1. Cl substituting for Ni at the Σ9 (221)[1-10] symmetric tilt grain boundary in CsCl-type NiAl, substituting for Ni 1.9 Å from the boundary plane, one solute atom per 0.74 nm²: DFT-r2SCAN (remark: not checked against measurements) segregation energy from a substitutional site in bulk NiAl (negative if bound) -1.21 eV